DFT results

1. As2 Cu4 Sr1 [R-3m, #166], (10-11)-oriented surface: r²SCAN+rVV10 work function 3.85 eV
2. In1 S2 Zr1 [P-3m1, #164], (0001)-oriented surface: r²SCAN+rVV10 work function 3.61 eV
3. Sc5GeTe5 [C2/m], (001) surface: r²SCAN+rVV10 work function 4.50 eV
4. Al2 Pr1 Si2 [P-3m1, #164], (10-12)-oriented surface: r²SCAN+rVV10 work function 4.23 eV
5. Ag6 Au7 [R-3m, #166], (01-12)-oriented surface: r2SCAN work function 4.77 eV
6. MgFeCo [Imma], (110) surface: r2SCAN work function 3.83 eV
7. Bi1 Nb1 Ti2 [P4_2/mmc, #131], (102)-oriented surface: LDA work function 4.10 eV
8. O6 Sr1 W2 [Pnma, #62], (101)-oriented surface: r2SCAN work function 2.24 eV